DFT results

aminated monoclinic HfO2(001), with 3.8 bridging NH2 and 3.8 bridging OH per nm², C atom (bonded to 3 H and C; one of 2 alike) of intact adsorbed iPrOH, coverage 0.95 per nm² by r²SCAN+rVV10 (remark: the surface is metastable, as it has a lower form) => bond length C-H 1.09 Å, bond length C-C 1.52 Å, height above the adsorbate-free surface's top heavy atom 2.9 Å
bare W(110), C atom (in C2H6Ga; bonded to 3 H and Ga) of the adsorbed product of the step GaMe3 → GaMe2* + Me*, coverage 0.88 per nm² by r²SCAN+rVV10 (remark: the product may have lower forms) => bond length C-H 1.09 Å, bond length C-Ga 1.97 Å, height above the adsorbate-free surface's top heavy atom 3.7 Å